First-principles data

Compound	Space group	System	Theory	Remark	Result
wurtzite GaN	P63mc	Rh-for-Ga substitution (RhGa), charge -1, spin 3/2, about C3v symmetry, nucleus: Ga with 4 N at 1.95 to 1.97 Å, 5.16 Å from the atom with the most spin	HSE	-	⁶⁹Ga quadrupole coupling constant 7.06 MHz; nuclear quadrupole coupling asymmetry η 0.00; atomic spin population (Voronoi partitioning) 0.002 electrons
ZB InP	-	Re-for-In substitution (ReIn), charge 0, atom: P with 1 Re at 2.30 Å and 3 In at 2.61 Å, 2.3 Å from the defect	r²SCAN ΔSCF	such values missed their lab check, which had only other elements; one k-point can split like atoms by about 0.3 eV	P 2p core-level shift (CLS) referenced to the ideal bulk crystal 0.21 eV; initial-state P 2p binding-energy shift with respect to the pristine crystal 0.20 eV; core-hole screening component of the phosphorus 2p XPS chemical shift vs. the defect-free crystal 0.01 eV